Crystal, System, Functional, Remark, Work function [eV]
ordered ReS0.5Se1.5, two-dimensional structure, PBE+SOC, doubtful, 4.44
TaNbS2Se2, "sheet, +1% uniaxial strain along a shortest lattice vector", GGA-PBE, -, 4.97
SSe5Sn2Zr, "two-dimensional structure, at the lattice parameters of TiSn2SSe5", rev-vdW-DF2, doubtful, 5.86
ReSSe, "two-dimensional structure, at the lattice parameters of WSSe", PBE+SOC, doubtful, 4.32
HfWTe2Se2, sheet, GGA-PBE, doubtful, 4.84
MoReS4, two-dimensional structure, r²SCAN, -, 4.49
MnS3Si, "two-dimensional structure, at the lattice parameters of ZnSiS3", DFT-LDA, doubtful, 4.76
Au2Se2Te, two-dimensional structure, GGA-PBEsol, doubtful, 4.76
Sb, "two-dimensional structure, ε_biax = +1% in plane", GGA-PBEsol, -, 3.86
GeSSe, "two-dimensional structure, at the lattice parameters of TiSSe", r²SCAN, doubtful, 5.56
S4SnTa, two-dimensional structure, RPBE, -, 6.01
NbOS, "two-dimensional structure, ε_biax = +1.2% in plane", GGA-PBEsol, -, 6.05
Se4SnZr, "two-dimensional structure, uniaxial strain εyy = +2.4%, y in-plane and ⊥ shortest lattice vector", r²SCAN, -, 6.14
ordered W0.5Mo0.5Te2, two-dimensional structure, GGA-PBE, -, 4.38
SnCuO2, "sheet, +2.4% uniaxial strain in its plane, at right angles to a shortest lattice vector, other dimensions held", revPBE+D3(BJ)+U, -, 5.18
S2W, two-dimensional structure, GGA-PBE, -, 4.89
MoS2Se2Sn, two-dimensional structure, r²SCAN+SOC, -, 5.65
TaInPBr, sheet, GGA-PBE, doubtful, 3.74
Se4SnTi, "two-dimensional structure, ε_biax = +1.6% in plane", PW91, -, 5.97
NiO, two-dimensional structure, PBE+U, "doubtful: the run may have ended in a false, metastable or unconverged electronic or spin state", 4.93
VSnS4, "sheet, +0.75% biaxial strain in its plane", GGA-PBEsol, -, 5.96
FeS, sheet, WC, -, 4.88
In2Te3, "sheet, +0.75% biaxial strain in its plane", DFT-LDA, -, 5.55
NbW3Se8, sheet, GGA-PBE, -, 5.28